Computed values

* TiO2-II (space group Pbcn), substitutional P on the Ti site, sublattice concentration 1/16: GGA-PBEsol substitutional energy 4.59 eV
* rocksalt MgO, substitutional Rh on the Mg site, sublattice concentration 1/27: GGA-PBEsol cell spin magnetic moment 1 Bohr magnetons, highest spin moment of any atom 0.677 Bohr magnetons
* SbS (space group P-3m1), neutral Sb-on-S antisite (site 3 of 3), 36-site supercell: r2SCAN+D3(BJ) (remark: doubtful: the moment doesn't fit the electron count, so bands are partly filled on this k-mesh) cell spin magnetic moment 0.556 Bohr magnetons, highest spin moment of any atom 0.032 Bohr magnetons
* Rh6Sn6SbS5 (space group P-1), intermediate defect pair: CHGNet 0.3.0+D3(BJ) (machine-learned potential) pair interaction energy (negative = attractive) 0.020 eV